{"formula": "W2MoTiSi5", "sg": "Cm", "xc": "DFT-r2SCAN", "average distance from the Ti site to its 10 nearest neighbors [Å]": 2.677}
{"formula": "TiPdNi2Si4", "sg": "Pm", "xc": "DFT-PBEsol", "average distance from the Ti site to its 10 nearest neighbors [Å]": 2.678}